Simulation summary

Compound & Symmetry & Case & Functional & Remark & Result \\
\hline
2H-Si$_{0.5}$Ge$_{0.5}$ & - & - & GFN1-xTB (tight binding) & - & volume 23.2 Å³/atom \\
GeSb$_{2}$Te$_{4}$ & - & sheet & PET-MAD-S 1.6 (machine-learned potential) & - & formation energy -0.09 eV/atom \\
monoclinic ordered Ta$_{0.5}$Nb$_{0.5}$N & Cm, No. 8 & - & LAK & - & density of states within about 0.4 eV of the Fermi level 0.049 states/eV per atom \\
monoclinic In$_{3}$Ga$_{4}$AlAs$_{8}$ & Pm, No. 6 & - & PET-OMat-S (machine-learned potential) & without LO-TO splitting & highest zone-center phonon 330 cm-1 \\